- hexagonal diamond Si, (11-20) biaxial strain, ε_∥ = -3.6%, ε_⊥ = 0: DFT-PBEsol strain energy 40.70 meV/atom, avg. in-plane stress (+ = tension) -9.630 GPa
- Mg4NiPtS8 in C2/m, -0.8% uniaxial strain along [100]: DFT-r2SCAN strain energy 0.321 meV/atom, uniaxial tensile stress (negative in compression) -0.632 GPa
- monoclinic GaMgN3Si in No. 9, +2% biaxial strain parallel to (001): SevenNet-l3i5 (machine-learned potential) strain energy 9.926 meV/atom, avg. in-plane stress (+ = tension) 6.891 GPa
- trigonal Al3GaN2P2 in No. 156, -0.75% biaxial strain parallel to (11-20): DFT-PBEsol strain energy 1.266 meV/atom, avg. in-plane stress (+ = tension) -1.674 GPa
- orthorhombic Pb2S3Sn in No. 59, +1% biaxial strain parallel to (001): rMS-RPBEl strain energy 1.868 meV/atom, avg. in-plane stress (+ = tension) 1.169 GPa
- trigonal AlGa7N4P4 in No. 156, +3.38% shear deformation between [0001] and [11-20]: OFR2 strain energy 2.903 meV/atom, shear stress 1.761 GPa
- D019 Ir3Mo, -0.5% biaxial strain parallel to (0001): DFT-r2SCAN strain energy 1.740 meV/atom, avg. in-plane stress (+ = tension) -3.733 GPa
- rhombohedral BaN2Zr in No. 166, -1.6% biaxial strain parallel to (10-10): MACE-MPA-0 (machine-learned potential) strain energy 7.714 meV/atom, avg. in-plane stress (+ = tension) -4.943 GPa
- rhombohedral Sb2Se2Te in No. 160, +2.4% shear deformation between [11-20] and [0001]: rev-vdW-DF2 strain energy 1.345 meV/atom, shear stress 0.619 GPa
- cubic Cs2H6Si in No. 225, uniaxially strained by +2% along [001]: DFT-PBEsol strain energy 0.218 meV/atom, uniaxial tensile stress (negative in compression) 0.462 GPa
- cubic Ga6O12SSr4 in No. 217, +2.25% biaxial strain parallel to (001): PET-OMat-S (machine-learned potential) strain energy 3.639 meV/atom, avg. in-plane stress (+ = tension) 1.485 GPa
- hexagonal Al3Ti4 in No. 191, uniaxially strained by +1% along [11-20]: EAM (force field) (remark: doubtful: it relaxed to a cell whose proportions differ from the given one's by over 8%) strain energy 0.725 meV/atom, uniaxial tensile stress (negative in compression) 1.384 GPa
- monoclinic ordered PbS0.75Te0.25 in No. 12, uniaxially strained by +0.75% along [100]: DFT-PBEsol strain energy 0.226 meV/atom, uniaxial tensile stress (negative in compression) 0.372 GPa
- tetragonal Al3Co6Hf2Mo in No. 123, +2.4% biaxial strain parallel to (001): MACE-MPA-0 (machine-learned potential) (remark: doubtful: it relaxed to a cell whose proportions differ from the given one's by over 8%) strain energy 5.876 meV/atom, avg. in-plane stress (+ = tension) 2.364 GPa
- trigonal Fe7Ni2 in No. 164, +3.6% biaxial strain parallel to (0001): PET-OMat-S (machine-learned potential) strain energy 30.37 meV/atom, avg. in-plane stress (+ = tension) 11.26 GPa
- RuO4 in C2/c, +2% biaxial strain in the (001) plane, other dimensions held: r2SCAN+rVV10 strain energy 0.591 meV/atom, avg. in-plane stress (+ = tension) 0.773 GPa